Calculated properties

Within r2SCAN+D4, C$_{12}$H$_{10}$S$_2$ in P2$_1$/c, No. 14 is found to have a calculated bandgap of 2.23 eV. Within SCAN, ordered W0.5Mo0.5PSb in #8 (-1.2% biaxial strain parallel to (001)) is found to have a calculated bandgap of 0.00 eV. NaO$_2$Br in C2/c, No. 15 was studied in DSH, where its calculated bandgap equals 5.10 eV. Within HSE06, ScIn2Al2N5 in R3m (R3m order with 30% unlike pairs) is found to have a calculated bandgap of 1.94 eV. MgY$_2$Cu$_2$ in P4/mbm, No. 127 was studied in HSE03, where its calculated bandgap equals 0.00 eV. HfTaO$_4$ in P4/nmm, No. 129 was studied in HLE17, where its calculated bandgap equals 0.00 eV. RbSeO$_4$F in P$\bar{1}$, No. 2 was studied in M08-SO, where its calculated bandgap equals 9.01 eV. Co$_2$Al$_2$Sn in P$\bar{3}$m1, No. 164 was studied in r2SCAN, where its calculated bandgap equals 0.00 eV. Te$_2$PtS$_6$ in C2/m, No. 12 (-0.75% [010] uniaxial strain) was studied in HSE06+D3, where its calculated bandgap equals 1.40 eV. Within HSE06, Al$_6$N$_5$As in R3, No. 146 ((0001) biaxial strain, ε = -0.5%) is found to have a calculated bandgap of 3.30 eV. Within HSE12s, PbZrO$_3$ in R$\bar{3}$c, No. 167 is found to have a calculated bandgap of 3.90 eV. Within HSE03, LiHg$_2$InSe$_2$S$_2$ in P$\bar{4}$, No. 81 ((001) biaxial strain, ε = +1%) is found to have a calculated bandgap of 1.35 eV. La$_6$PAs$_5$ in C2/m, No. 12 (under +1.5% shear between [001] and [010]) was studied in r2SCAN (remark: doubtful: the gap is so narrow that the bands may be crossed or inverted), where its calculated bandgap equals 0.04 eV. YAgTeSe in P2/m, No. 10 was studied in HSE06, where its calculated bandgap equals 1.26 eV. CsVBr$_6$ in F$\bar{4}$3m, No. 216 was studied in HSEsol, where its calculated bandgap equals 1.43 eV. Within HISS, C$_{14}$H$_{18}$Cu$_2$Cl$_4$N$_2$ in C2/m, No. 12 (in the unit cell of C$_{14}$H$_{18}$Au$_2$Cl$_4$N$_2$) is found to have a calculated bandgap of 1.84 eV. YSi$_3$ in I4/mmm, No. 139 was studied in HISS, where its calculated bandgap equals 0.00 eV. Within LDA, Sc$_6$SiTe$_4$S in C2/m, No. 12 is found to have a calculated bandgap of 0.00 eV. Within HSE06, Ge$_6$SnTe$_8$ in R$\bar{3}$, No. 148 (under +1.5% shear between [11$\bar{2}$0] and [0001]) is found to have a calculated bandgap of 0.23 eV. GaBiO$_2$ in C2/m, No. 12 was studied in BEEF-vdW, where its calculated bandgap equals 0.00 eV. Within r2SCAN, Sr2CuF8 in C2/m (on the lattice of Ca2CuF8) is found to have a calculated bandgap of 0.00 eV. Within PBE0, Pb$_3$Zn$_4$Se$_7$ in Cm, No. 8 is found to have a calculated bandgap of 2.30 eV. C$_8$H$_{14}$O$_4$ in P1, No. 1 (under an applied pressure of 0.5 GPa) was studied in PBEsol+D3, where its calculated bandgap equals 4.94 eV. Within PBEsol, Ta5Ga2C3 in R-3m is found to have a calculated bandgap of 0.00 eV. Within LDA, Nb$_2$RuIrO$_8$ in Imm2, No. 44 ((001) biaxial strain, ε = +1.5%) is found to have a calculated bandgap of 0.00 eV. Within r2SCAN+rVV10+SOC, C$_{10}$H$_{10}$Cl$_4$N$_2$Pt in C2/m, No. 12 is found to have a calculated bandgap of 0.75 eV. La$_3$Ni$_2$S$_6$ in I4/mmm, No. 139 ((001) biaxial strain, ε = -2.4%) was studied in optB86b-vdW, where its calculated bandgap equals 0.00 eV. Within MVS, C40 VSi2 in P6222 (-1% uniaxial strain along [0001]) is found to have a calculated bandgap of 0.00 eV. Measurements on unstrained VSi2 (P6222) find a band gap of 0 eV (a metal, no gap). Within HSE06+D3, C6Cl4O2 in P21/c (+1.5% biaxial strain in the (001) plane) is found to have a calculated bandgap of 2.60 eV. Al$_2$GeSe in I$\bar{4}$2d, No. 122 ((001) biaxial strain, ε = -0.8%) was studied in HSE06, where its calculated bandgap equals 1.78 eV. Within HSE06, AgIn2F7 in R-3m (remark: doubtful: two programs disagree under PBEsol) is found to have a calculated bandgap of 2.88 eV. Within HISS, NbMnGa in P63/mmc is found to have a calculated bandgap of 0.00 eV.